Task: estimate the DFT (PBEsol) result for MoC2 (space group P6/mmm) (on the lattice of MoB2).
Answer: basal-plane ρλ 3.264 10⁻¹⁶ Ω m² and out-of-plane (c-axis) ρλ product 3.997 10⁻¹⁶ Ω m²

Task: estimate the r2SCAN meta-GGA result for RuCu (space group P-6m2).
Answer: basal-plane ρλ 4.220 10⁻¹⁶ Ω m² and out-of-plane (c-axis) ρλ product 6.280 10⁻¹⁶ Ω m²

Task: estimate the r2SCAN meta-GGA result for fluorite-type NiSi2 (-2.25% uniaxial strain along [001]).
Answer: basal-plane ρλ 13.25 10⁻¹⁶ Ω m², out-of-plane (c-axis) ρλ product 15.21 10⁻¹⁶ Ω m², ΔE vs. the undeformed cell 2.110 meV per atom and uniaxial normal stress (compression negative) -1.940 GPa

Task: estimate the DFT (PBEsol) result for cubic LaH2 (+1% biaxial strain in the (001) plane, other dimensions held).
Answer: basal-plane ρλ 17.19 10⁻¹⁶ Ω m², out-of-plane (c-axis) ρλ product 16.79 10⁻¹⁶ Ω m², ΔE vs. the undeformed cell 1.326 meV per atom and ⟨σ_∥⟩ (tension positive) 1.421 GPa

Q: What does r2SCAN meta-GGA give for γ-TiCu (at 6 GPa)?
A: The basal-plane ρλ is 9.336 10⁻¹⁶ Ω m² and the out-of-plane (c-axis) ρλ product is 15.05 10⁻¹⁶ Ω m².

Task: estimate the AM05 result for rock-salt NbC (space group Fm-3m) (+1.6% biaxial strain in the (111) plane, other dimensions held).
Answer: basal-plane ρλ 7.368 10⁻¹⁶ Ω m², out-of-plane (c-axis) ρλ product 7.082 10⁻¹⁶ Ω m², ΔE vs. the undeformed cell 12.51 meV per atom and ⟨σ_∥⟩ (tension positive) 11.16 GPa

Task: estimate the r2SCAN meta-GGA result for rock-salt LaS (-2% biaxial strain in the (001) plane).
Answer: basal-plane ρλ 10.86 10⁻¹⁶ Ω m², out-of-plane (c-axis) ρλ product 11.88 10⁻¹⁶ Ω m², ΔE vs. the undeformed cell 15.33 meV per atom and ⟨σ_∥⟩ (tension positive) -5.057 GPa

Task: estimate the r2SCAN meta-GGA result for hcp Lu (+1% uniaxial strain along [0001]).
Answer: basal-plane ρλ 15.74 10⁻¹⁶ Ω m², out-of-plane (c-axis) ρλ product 5.848 10⁻¹⁶ Ω m², ΔE vs. the undeformed cell 0.759 meV per atom and uniaxial normal stress (compression negative) 0.838 GPa

Task: estimate the r2SCAN meta-GGA result for hexagonal close-packed Zn.
Answer: basal-plane ρλ 11.84 10⁻¹⁶ Ω m² and out-of-plane (c-axis) ρλ product 6.982 10⁻¹⁶ Ω m²

Task: estimate the DFT (PBEsol) result for Ru3Ir (space group P-6m2).
Answer: basal-plane ρλ 5.032 10⁻¹⁶ Ω m² and out-of-plane (c-axis) ρλ product 5.653 10⁻¹⁶ Ω m²

Task: estimate the DFT (PBEsol) result for TiRu2Al (space group P4/mmm).
Answer: basal-plane ρλ 10.87 10⁻¹⁶ Ω m² and out-of-plane (c-axis) ρλ product 7.550 10⁻¹⁶ Ω m²

Task: estimate the r2SCAN meta-GGA result for Ba2N (space group R-3m) (-1.2% biaxial strain in the (0001) plane).
Answer: basal-plane ρλ 25.63 10⁻¹⁶ Ω m², out-of-plane (c-axis) ρλ product 161.0 10⁻¹⁶ Ω m², ΔE vs. the undeformed cell 2.280 meV per atom and ⟨σ_∥⟩ (tension positive) -0.796 GPa

Task: estimate the DFT (PBE) result for fcc Cu (+0.75% biaxial strain in the (001) plane).
Answer: basal-plane ρλ 6.772 10⁻¹⁶ Ω m², out-of-plane (c-axis) ρλ product 6.824 10⁻¹⁶ Ω m², ΔE vs. the undeformed cell 0.233 meV per atom and ⟨σ_∥⟩ (tension positive) 0.602 GPa

Task: estimate the DFT (PBEsol) result for Ti2NbCN2 (space group I4/mmm).
Answer: basal-plane ρλ 6.545 10⁻¹⁶ Ω m², out-of-plane (c-axis) ρλ product 17.28 10⁻¹⁶ Ω m², Voigt-Reuss-Hill Poisson ratio ν_VRH 0.224, longitudinal wave speed c_L in a polycrystal 9.523 km s⁻¹, v_t (polycrystal) 5.679 km s⁻¹ and elastic-constant Debye temperature T_D 870.6 K

Q: What does DFT (PBEsol) give for hcp Cd?
A: The basal-plane ρλ is 12.27 10⁻¹⁶ Ω m² and the out-of-plane (c-axis) ρλ product is 11.40 10⁻¹⁶ Ω m².

Q: What does BLYP give for NiCuAl2 (space group P4/mmm)?
A: The basal-plane ρλ is 10.29 10⁻¹⁶ Ω m² and the out-of-plane (c-axis) ρλ product is 12.55 10⁻¹⁶ Ω m².

Task: estimate the DFT (PBE) result for hcp Y (+1.5% biaxial strain in the (0001) plane).
Answer: basal-plane ρλ 15.62 10⁻¹⁶ Ω m², out-of-plane (c-axis) ρλ product 6.358 10⁻¹⁶ Ω m², ΔE vs. the undeformed cell 3.955 meV per atom and ⟨σ_∥⟩ (tension positive) 1.323 GPa

Q: What does DFT (PBEsol) give for NiAs-type ScTe (space group P63/mmc) (+2.4% uniaxial strain along [0001])?
A: The basal-plane ρλ is 19.43 10⁻¹⁶ Ω m², the out-of-plane (c-axis) ρλ product is 12.38 10⁻¹⁶ Ω m², the ΔE vs. the undeformed cell is 2.582 meV per atom and the uniaxial normal stress (compression negative) is 1.323 GPa.

Q: What does DFT (PBEsol) give for MoTiN2 (space group P-6m2) (on the lattice of HfTiN2)?
A: The basal-plane ρλ is 8.721 10⁻¹⁶ Ω m² and the out-of-plane (c-axis) ρλ product is 7.952 10⁻¹⁶ Ω m².

Task: estimate the DFT (PBE) result for hcp Sc (space group P63/mmc) (at 4.5 GPa).
Answer: basal-plane ρλ 13.20 10⁻¹⁶ Ω m² and out-of-plane (c-axis) ρλ product 4.921 10⁻¹⁶ Ω m²

Q: What does r2SCAN meta-GGA give for B2 LuAu (space group Pm-3m) (+1.5% biaxial strain in the (001) plane)?
A: The basal-plane ρλ is 10.86 10⁻¹⁶ Ω m², the out-of-plane (c-axis) ρλ product is 11.62 10⁻¹⁶ Ω m² and the ⟨σ_∥⟩ (tension positive) is 2.076 GPa.

Task: estimate the r2SCAN meta-GGA result for WMoCSi (space group P3m1).
Answer: basal-plane ρλ 20.76 10⁻¹⁶ Ω m² and out-of-plane (c-axis) ρλ product 11.25 10⁻¹⁶ Ω m²

Task: estimate the DFT (PBEsol) result for InGaP2 (space group R-3m).
Answer: basal-plane ρλ 8.745 10⁻¹⁶ Ω m² and out-of-plane (c-axis) ρλ product 8.784 10⁻¹⁶ Ω m²

Task: estimate the DFT (PBEsol) result for rock-salt ZrC (space group Fm-3m) (+2.25% biaxial strain in the (001) plane).
Answer: basal-plane ρλ 29.04 10⁻¹⁶ Ω m², out-of-plane (c-axis) ρλ product 32.75 10⁻¹⁶ Ω m², ΔE vs. the undeformed cell 20.67 meV per atom and ⟨σ_∥⟩ (tension positive) 11.02 GPa

Task: estimate the DFT (PBE) result for alpha-Ti (-1.6% biaxial strain in the (0001) plane).
Answer: basal-plane ρλ 13.33 10⁻¹⁶ Ω m², out-of-plane (c-axis) ρλ product 9.888 10⁻¹⁶ Ω m², ΔE vs. the undeformed cell 5.616 meV per atom and ⟨σ_∥⟩ (tension positive) -3.228 GPa

Q: What does DFT (PBEsol) give for NbAl (space group I41/amd)?
A: The basal-plane ρλ is 18.42 10⁻¹⁶ Ω m² and the out-of-plane (c-axis) ρλ product is 8.510 10⁻¹⁶ Ω m².

Q: What does r2SCAN meta-GGA give for fcc Al (+2% uniaxial strain along [001])?
A: The basal-plane ρλ is 5.487 10⁻¹⁶ Ω m², the out-of-plane (c-axis) ρλ product is 5.162 10⁻¹⁶ Ω m², the ΔE vs. the undeformed cell is 2.098 meV per atom and the uniaxial normal stress (compression negative) is 1.859 GPa.

Q: What does r2SCAN meta-GGA give for RhRu (space group P3m1)?
A: The basal-plane ρλ is 4.272 10⁻¹⁶ Ω m² and the out-of-plane (c-axis) ρλ product is 7.571 10⁻¹⁶ Ω m².

Q: What does DFT (PBEsol) give for TiMoN (space group P3m1) (on the lattice of TiMoC)?
A: The basal-plane ρλ is 10.89 10⁻¹⁶ Ω m² and the out-of-plane (c-axis) ρλ product is 10.17 10⁻¹⁶ Ω m².

Task: estimate the PBE+D3(BJ) result for 3R-CaSi2 (space group R-3m).
Answer: basal-plane ρλ 47.48 10⁻¹⁶ Ω m² and out-of-plane (c-axis) ρλ product 35.40 10⁻¹⁶ Ω m²

Q: What does DFT (PBE) give for hcp Mg (space group P63/mmc) (+1.5% biaxial strain in the (0001) plane, other dimensions held)?
A: The basal-plane ρλ is 9.806 10⁻¹⁶ Ω m², the out-of-plane (c-axis) ρλ product is 8.992 10⁻¹⁶ Ω m², the ΔE vs. the undeformed cell is 2.644 meV per atom and the ⟨σ_∥⟩ (tension positive) is 1.243 GPa.

Q: What does DFT (PBEsol) give for W2NbC3 (space group P-6m2)?
A: The basal-plane ρλ is 11.13 10⁻¹⁶ Ω m², the out-of-plane (c-axis) ρλ product is 31.39 10⁻¹⁶ Ω m², the Voigt-Reuss-Hill Poisson ratio ν_VRH is 0.244, the longitudinal wave speed c_L in a polycrystal is 7.139 km s⁻¹, the v_t (polycrystal) is 4.152 km s⁻¹ and the elastic-constant Debye temperature T_D is 624.3 K.